Calculations on TmMn<sub>2</sub>B<sub>2</sub>C in I4/mmm with SevenNet-l3i5 (machine-learned potential) (remark: doubtful: it relaxed to a cell whose proportions differ from the given one's by over 8%; without LO-TO splitting) yield a highest Γ-point phonon frequency of 1240 cm⁻¹.

With GFN1-xTB (tight binding), we obtain for In5AlN6 in P3m1 an arithmetic mean of the Voigt and Reuss shear moduli of 29.36 GPa, a Young's modulus (Voigt–Reuss–Hill average) of 78.37 GPa, an elastic modulus C<sub>11</sub> of 121.0 GPa, an elastic modulus C<sub>12</sub> of 58.12 GPa, an elastic modulus C<sub>13</sub> of 54.57 GPa and an elastic modulus C<sub>33</sub> of 134.5 GPa.

Calculations on SrAl<sub>2</sub>TiO<sub>6</sub> in R32 (1.5 GPa) with r2SCAN yield a directional harmonic mean hole mass ⟨1/m<sub>h</sub>*⟩⁻¹ of 1.334 m_0.

Calculations on Co4HfTaGe4 in Cmmm with PBEsol yield a ρ<sub>calc</sub> of 10.72 g/cm^3, an avg. NN distance r<sub>NN</sub> of 2.387 Å, a cell parameter a of 5.247 Å, a b of 9.965 Å, a lattice constant c of 5.248 Å and a Ta-site bond length averaged over the 16 nearest neighbours of 2.991 Å.

In the lab, unstrained LiC12 (P6/mmm) shows a band gap of 0 eV (a metal, no gap). With r2SCAN, we obtain for LiC12 in P6/mmm (+2.4% uniaxial strain along [1-100]) a calculated E<sub>g</sub> of 0.0 eV.

Experimentally, BaTiO3 (Pm-3m) at ambient pressure has a band gap of 3.41 eV (thermal gap from high-temperature equilibrium conductivity (above 600 C), conductivity minimum vs PO2). Calculations on cubic barium titanate in Pm-3m (under 4 GPa, starting from the orthorhombic Imma phase) with PBEsol yield a calculated E<sub>g</sub> of 1.9 eV.

With PBEsol, we obtain for CdFeOTe in Cmmm an average volume per atom of 18 Å³ per atom.

Calculations on In<sub>2</sub>GaAlO<sub>6</sub> in Cm with PBE (remark: doubtful) yield a directional harmonic mean hole mass ⟨1/m<sub>h</sub>*⟩⁻¹ of 4.648 m_0.

Calculations on a 2D slab of GeAsSe with PBE (remark: without LO-TO splitting) yield a highest Γ-point phonon frequency of 314 cm⁻¹.

Calculations on InB<sub>3</sub>As<sub>4</sub> in P-43m with r2SCAN yield an average volume per atom of 17 Å³ per atom.

Calculations on Nb<sub>6</sub>PtPd in P4/mmm (same cell size and shape as V<sub>6</sub>PtPd) with WC yield a mean density of states in a window of roughly ±0.2 eV centred on E<sub>F</sub> of 0.797 states/eV per atom.

Measurements on unstrained HfO2 (phase not stated) find a smallest direct gap of 5.9 eV. Calculations on hafnium oxide in P4<sub>2</sub>/nmc (+1.5% axial strain in the [001] direction) with LDA yield a calculated minimum direct band gap of 4.595 eV.